Formula  Case  Method  Remark  Impurity segregation energy with respect to the substitutional position in bulk Mo (negative = attractive) [eV]
Sb at the Σ13 (431)[-111] symmetric tilt grain boundary in bcc Mo  substituting for Mo 2.9 Å from the boundary plane, one solute atom per 1.01 nm²  DFT-r2SCAN  this method missed its lab check  -0.08